Calculations on Nb4Ta3Hf in Cmmm with SCAN yield a calculated E_g of 0.00 eV. With HISS, we obtain for Ti2TaSiC4 in P3m1 a mean atomic volume of 12.5 Å³/atom. Calculations on Zn3STe2 in C222 ((001)-plane biaxial strain: -2.25%, cell clamped out of plane) with PBEsol+D3(BJ) yield a calculated direct gap E_g,dir of 0.402 eV. With r²SCAN, we obtain for Pb4CaBa in Pnma a mean atomic volume of 33.9 Å³/atom. With LAK, we obtain for LuSiO in R-3m (shear strain of +3.38% between the [11-20] and [1-100] directions) an orientationally averaged effective hole mass (harmonic average) of 0.659 m0, a strain energy of 4.211 meV/atom and a σ_shear of 2.447 GPa. Calculations on alpha-O in C2/m with rVV10 yield a mean atomic volume of 17.3 Å³/atom. With r²SCAN, we obtain for Ti2MoGe2Si4 in C222 (-1.5% biaxial strain in the (100) plane) a mean atomic volume of 14.0 Å³/atom. Calculations on Zn2Be2MgS5 in R3m (ordering with R3m symmetry, 40% of pairs unlike) with r²SCAN yield an E − E(R3m order, 20% unlike pairs) of -2.843 meV/atom.